Computed values

reaction Ru(C6H6)(tmm)* → Ru(C6H6)* + tmm* on Ru(0001) precovered with 3.1 tmm per nm², 1.59 nm² cell, tmm: trimethylenemethane by harmonic transition-state theory on rev-vdW-DF2 (remark: this method missed its lab check on clean surfaces' barriers; only an estimate, as no saddle converged; may be too fast, as any rise to the separated fragments isn't counted) -> decadic logarithm of the forward rate coefficient in s⁻¹ at 200 °C -54.2, decadic logarithm of the forward rate coefficient in s⁻¹ at 300 °C -42.4, decadic logarithm of the forward rate coefficient in s⁻¹ at 400 °C -34.1, log₁₀ of the reaction probability per gas-surface collision at 300 °C, without blocking by the layer -55.0
reaction Rh(C2H4)2(Cp)* → Rh(C2H4)(Cp)* + C2H4* on Rh(111) precovered with 7.6 CO per nm², A = 1.57 nm² by harmonic transition-state theory on RPBE//rev-vdW-DF2 (remark: may be too fast, as any rise to the separated fragments isn't counted; the reactant is unbound in this method, so this means little) -> decadic logarithm of the forward rate coefficient in s⁻¹ at 200 °C -15.8, decadic logarithm of the forward rate coefficient in s⁻¹ at 300 °C -10.8, decadic logarithm of the forward rate coefficient in s⁻¹ at 400 °C -7.2
elementary step CH3CH2I(ad) → C2H5(ad) + I(ad) on acac-modified Ir(111) (ligand density 3.1 nm⁻²), 1.61 nm² cell, acac: acetylacetonate by harmonic transition-state theory on RPBE//rev-vdW-DF2 (remark: the layer has a lower arrangement that the search missed; the layer rearranges into a higher form than its reference, and a lower one may exist; the search may have missed a lower arrangement of the layer; further bonds break past the saddle; the reactant is unbound in this method, so this means little) -> decadic logarithm of the forward rate coefficient in s⁻¹ at 200 °C -16.3, decadic logarithm of the forward rate coefficient in s⁻¹ at 300 °C -11.4, decadic logarithm of the forward rate coefficient in s⁻¹ at 400 °C -8.0
MoO2(acac)2* → MoO(acac)2* + O* on Mo(110) with 11.4 Si/nm² preadsorbed, 1.75 nm² cell, acac: acetylacetonate by harmonic transition-state theory on optB88-vdW//rev-vdW-DF2 (remark: the same calculation in rev-vdW-DF2 missed its lab check on clean surfaces' barriers; the surface itself rearranges; only an estimate, as no saddle converged; may be too fast, as any rise to the separated fragments isn't counted) -> decadic logarithm of the forward rate coefficient in s⁻¹ at 200 °C -1.3, decadic logarithm of the forward rate coefficient in s⁻¹ at 300 °C 1.1, decadic logarithm of the forward rate coefficient in s⁻¹ at 400 °C 2.8, log10 of the reactive sticking probability at 300 °C 0.0